First-principles data

Within transition-state theory on r²SCAN+rVV10 (no better than guessing on published processes), the initial uptake of tricarbonyl(cycloheptatriene)molybdenum after the inhibitor (dimethylamino)trimethylsilane (100 Pa; a full layer wherever it stays) on adsorbate-free TiN(100) paired with non-crystalline SiO<sub>2</sub> bearing 4.1 OH per square nanometre (at 10 Pa precursor) (remark: this method missed its lab check on sticking probabilities; first steps on ideal surfaces, not a film's selectivity; one patch of a glass that a learned potential made; the slab has a lower form; this approach missed its lab check on selectivity; uptake on SiO2 is rough; uptake on TiN(100) may be too high) is found to have a log10 of the uptake rate on TiN(100) over that on SiO<sub>2</sub> at 150 °C of 26.5 and a log10 of the uptake rate on TiN(100) over that on SiO<sub>2</sub> at 250 °C of 22.5.